1. Ba2Na2SeSF2 in Imma, #74: HSE06 hybrid DFT cell volume per atom 23.5 Å3/atom
2. Ag3Al4 in R-3m: PET-MAD-S 1.6 (machine-learned potential) cell volume per atom 16.5 Å3/atom
3. ordered MgSe0.2S0.6Te0.2 in Cm, #8: PET-OMAD-S (machine-learned potential) cell volume per atom 19.7 Å3/atom
4. scandium cobalt arsenide (Sc2CoAs) in Amm2, #38: PET-OMat-S (machine-learned potential) cell volume per atom 17.6 Å3/atom
5. Te4O4Se3S in Cm, #8: rev-vdW-DF2 (remark: doubtful: it relaxed to a cell whose proportions differ from the given one's by over 8%) cell volume per atom 19.6 Å3/atom
6. PtZnAg7 in Imm2: PET-OMat-S (machine-learned potential) cell volume per atom 17.1 Å3/atom
7. hafnium cobalt silicide (Hf3Co2Si3) in Cmcm, #63: SOGGA cell volume per atom 14.7 Å3/atom
8. Hf-Ni-Zn compound HfNi3Zn2 in P-3m1, #164: DFT (PBEsol) cell volume per atom 12.8 Å3/atom